When the reaction Cu(cyclo[CCHCHCHCH])(P(CH3)3)* → Cu(P(CH3)3)* + cyclo[CCHCHCHCH]* on Al/Cu-terminated θ-CuAl2(101) is calculated with rev-vdW-DF2 (remark: this method missed its lab check), the activation barrier from the adsorbed reactant is 0.16 eV.